Computed values

Within r2SCAN, CaFe4Al8 (space group I4/mmm) is found to have a shear modulus of 81 GPa and a Young's modulus E of 192 GPa.